Computed values

Crystal	Symmetry	Method	Formation enthalpy [eV atom⁻¹]
CsCdP	#63	r2SCAN+rVV10	-0.34